First-principles data

amorphous In-Ga oxide (In:Ga = 3:1), In atom (bonded to 6 O at 2.05 to 2.62 Å), defect-free, quenched sample 5
functional: r2SCAN with semicore states
remark: such values missed their lab check, which had only other elements; a learned potential made the glass; the sign means little, as η is near 1
quadrupole coupling C_Q of ¹¹⁵In: 305 MHz

amorphous 2:3:1 indium-gallium-zinc oxide, In atom (bonded to 6 O at 2.05 to 2.38 Å), defect-free quenched configuration #5
functional: r2SCAN with semicore states
remark: such values missed their lab check, which had only other elements; a learned potential made the glass
quadrupole coupling C_Q of ¹¹⁵In: 186 MHz

amorphous indium-gallium oxide (2:1 In:Ga), In atom (bonded to 5 O at 2.09 to 2.21 Å), defect-free quenched configuration #3
functional: r2SCAN with semicore states
remark: such values missed their lab check, which had only other elements; a learned potential made the glass
quadrupole coupling C_Q of ¹¹⁵In: 231 MHz

amorphous indium-gallium oxide (1:1 In:Ga), In atom (bonded to 5 O at 2.05 to 2.16 Å), defect-free quenched configuration #8
functional: LAK on r2SCAN geometries
remark: such values missed their lab check, which had only other elements; a learned potential made the glass
quadrupole coupling C_Q of ¹¹⁵In: 264 MHz

amorphous indium-gallium oxide (1:2 In:Ga), In atom (bonded to 5 O; 2.55 Å from the defect) at an O vacancy holding one H (charge +1; as H on metal; the missing O was bonded to 3 Ga; nearest metals Ga at 1.6 Å, Ga at 2.8 Å, Ga at 2.9 Å, In at 3.1 Å and Ga at 3.5 Å)
functional: r²SCAN
remark: such values missed their lab check, which had only other elements; a learned potential made the glass
quadrupole coupling C_Q of ¹¹⁵In: 334 MHz
field-gradient asymmetry η: 0.43

amorphous In-Ga-Zn oxide (In:Ga:Zn = 4:1:1), In atom (bonded to 5 O at 2.06 to 2.23 Å), defect-free, quenched sample 7
functional: LAK on r2SCAN geometries
remark: such values missed their lab check, which had only other elements; a learned potential made the glass
quadrupole coupling C_Q of ¹¹⁵In: 186 MHz

amorphous InGaZnO4 (cooled at 3 K/ps), In atom (bonded to 5 O; 2.67 Å from the defect) at interstitial H (charge +1; as a hydroxyl; nearest metals Ga at 2.2 Å, Zn at 2.4 Å, Zn at 2.4 Å, Zn at 2.5 Å and In at 2.7 Å)
functional: r²SCAN
remark: such values missed their lab check, which had only other elements; a learned potential made the glass
quadrupole coupling C_Q of ¹¹⁵In: -214 MHz
field-gradient asymmetry η: 0.69

amorphous 3:2:1 indium-gallium-zinc oxide, In atom (bonded to 4 O; to 5 O without the defect; 2.46 Å from the defect) at an O vacancy (charge +2; the missing O was bonded to 4 In; nearest metals In at 2.3 Å, In at 2.5 Å, In at 2.6 Å, In at 2.9 Å and In at 3.2 Å)
functional: HSE06 on r2SCAN geometries
remark: such values missed their lab check, which had only other elements; a learned potential made the glass
quadrupole coupling C_Q of ¹¹⁵In: -290 MHz

amorphous indium-zinc oxide (2:1 In:Zn), In atom (bonded to 6 O at 2.12 to 2.34 Å), defect-free quenched configuration #7
functional: LAK on r2SCAN geometries
remark: such values missed their lab check, which had only other elements; a learned potential made the glass
quadrupole coupling C_Q of ¹¹⁵In: 174 MHz

amorphous 10:1:1 indium-gallium-zinc oxide, In atom (bonded to 6 O; 2.89 Å from the defect) at interstitial H (charge -1; as a hydroxyl; nearest metals In at 2.6 Å, In at 2.6 Å, In at 2.8 Å, In at 2.9 Å and Zn at 2.9 Å)
functional: LAK on r2SCAN geometries
remark: such values missed their lab check, which had only other elements; a learned potential made the glass; metals trap two of the electrons, and in HSE06 such forms are almost never as stable as charge +1; includes a lasting rearrangement of the glass
quadrupole coupling C_Q of ¹¹⁵In: 306 MHz

amorphous In-Zn oxide (In:Zn = 1:2), In atom (bonded to 5 O; 3.26 Å from the defect) at an O vacancy (charge +2; the missing O was bonded to 1 In and 3 Zn; nearest metals Zn at 1.6 Å, Zn at 2.2 Å, Zn at 2.2 Å, In at 3.2 Å and In at 3.3 Å)
functional: r²SCAN
remark: such values missed their lab check, which had only other elements; a learned potential made the glass; includes a lasting rearrangement of the glass
quadrupole coupling C_Q of ¹¹⁵In: 307 MHz
field-gradient asymmetry η: 0.35

amorphous In-Ga-Zn oxide (In:Ga:Zn = 3:1:1), In atom (bonded to 6 O; 2.60 Å from the defect) at interstitial H (charge -1; as a hydroxyl; nearest metals Ga at 2.4 Å, Zn at 2.5 Å, In at 2.6 Å, In at 2.8 Å and In at 2.9 Å)
functional: LAK on r2SCAN geometries
remark: such values missed their lab check, which had only other elements; a learned potential made the glass; it may ionize in a larger cell; metals trap two of the electrons, and in HSE06 such forms are almost never as stable as charge +1; includes a lasting rearrangement of the glass
quadrupole coupling C_Q of ¹¹⁵In: -247 MHz

amorphous indium-zinc oxide (5:1 In:Zn), In atom (bonded to 5 O; 2.64 Å from the defect) at interstitial H (charge +1; as a hydroxyl; nearest metals In at 2.6 Å, In at 2.6 Å, In at 2.6 Å, In at 2.8 Å and Zn at 2.8 Å)
functional: LAK on r2SCAN geometries
remark: such values missed their lab check, which had only other elements; a learned potential made the glass; includes a lasting rearrangement of the glass
quadrupole coupling C_Q of ¹¹⁵In: -176 MHz

amorphous 5:1:3 indium-gallium-zinc oxide, In atom (bonded to 5 O; 2.92 Å from the defect) at two interstitial H from a split H2 (charge 0; as one H on metal and a hydroxyl; the metals nearest to either H are Zn at 1.7 Å, Zn at 2.0 Å, In at 2.5 Å, In at 2.6 Å and In at 2.6 Å)
functional: LAK on r2SCAN geometries
remark: such values missed their lab check, which had only other elements; a learned potential made the glass
quadrupole coupling C_Q of ¹¹⁵In: -228 MHz

amorphous 2:1:3 indium-gallium-zinc oxide, In atom (bonded to 5 O and 1 H; to 6 O without the defect; 1.88 Å from the defect) at an O vacancy with two H 3.6 and 3.9 Å away (charge +2; as one H on metal and a hydroxyl; the missing O was bonded to 1 In and 3 Zn; the metals nearest to the vacant site are Zn at 1.7 Å, Zn at 2.2 Å, Zn at 2.2 Å, In at 2.5 Å and Zn at 3.0 Å)
functional: r²SCAN
remark: such values missed their lab check, which had only other elements; a learned potential made the glass
quadrupole coupling C_Q of ¹¹⁵In: -75 MHz
field-gradient asymmetry η: 0.83

amorphous 2:1:2 indium-gallium-zinc oxide, In atom (bonded to 5 O; 3.91 Å from the defect) at an O vacancy holding one H (charge -1; as H on metal; the missing O was bonded to 3 In and 1 Ga; nearest metals Ga at 1.8 Å, In at 2.2 Å, In at 2.4 Å, In at 2.5 Å and Ga at 3.4 Å)
functional: r²SCAN
remark: such values missed their lab check, which had only other elements; a learned potential made the glass; it may ionize in a larger cell; metals trap two of the electrons, and in HSE06 such forms are almost never as stable as charge +1; the sign means little, as η is near 1
quadrupole coupling C_Q of ¹¹⁵In: -167 MHz
field-gradient asymmetry η: 0.95

amorphous form of In2O3, In atom (bonded to 6 O at 2.09 to 2.32 Å), defect-free quenched configuration #5
functional: LAK on r2SCAN geometries
remark: such values missed their lab check, which had only other elements; a learned potential made the glass
quadrupole coupling C_Q of ¹¹⁵In: 81 MHz